Calculated properties

ordered Mg0.5Zn0.5O (R3m), +2.4% biaxial strain in the (0001) plane, other dimensions held | LDA | strain-induced change in total energy 13.54 meV/atom | mean in-plane stress σ∥ (positive = tensile) 7.439 GPa
ordered Ga0.5Al0.5As0.5Sb0.5 (R3m), +1.6% biaxial strain in the (0001) plane, other dimensions held | MACE-MPA-0 (machine-learned potential) | lowest optical-branch frequency at the BZ center (negative for an imaginary mode) 55.91 cm⁻¹